r²SCAN predicts that TaMg2AcN4 [Pmn21, no. 31] has a calculated minimum direct band gap with spin-orbit coupling of 2.56 eV.